* ZrTiGeSi3 (C2221, no. 20), point defect Zr_Ge (q = 0), 36-atom cell, from the pure elements: GGA-PBEsol formation energy 1.10 eV
* ScZrZn2 (P4/mmm, no. 123), point defect V_Sc (q = 0), 32-atom cell, from the pure elements: PET-OMat-S (machine-learned potential) formation energy 2.14 eV
* IrRh2Ni2Al5 (110) (P4/mmm, no. 123), 8.3 Å film: r²SCAN mean distance to the nearest neighbour 2.486 Å, distance between the film's outermost nuclei 6.483 Å, shortest distance between two atoms 2.389 Å
* Zn6SeTe5 (Pmm2), Cd substituting for Zn (site 1 of 4), 1 in 12: r²SCAN lattice constant a 4.300 Å, lattice constant b 12.92 Å, lattice constant c 6.061 Å, mean distance from the doped site to its 4 nearest neighbours 2.761 Å, change in volume per atom 1.853 %
* CuZnAs (P63mc, no. 186): PET-OMat-S (machine-learned potential) elastic constant C44 12.99 GPa, Poisson's ratio (Hill average) 0.341, longitudinal speed of sound in a polycrystal 4.091 km/s, transverse speed of sound in a polycrystal 2.010 km/s, elastic Debye temperature 254.1 K
* In2O3 (C2/m): SevenNet-l3i5 (machine-learned potential) formation energy -1.48 eV/atom [experimental value: In2O3 (Ia-3): formation enthalpy -222.47 kcal/mol (298 K)]
* Hf6NO (P-31c, no. 163), point defect Zr_Hf, 8.33% Zr: BLYP density of states within about 0.4 eV of the Fermi level 0.593 states/eV per atom
* Mg3Zn3Se4Te2 (P3m1, no. 156), point defect As_Te (site 1 of 2), 1 in 6: GAM (remark: doubtful) calculated widest gap near the Fermi level 0.959 eV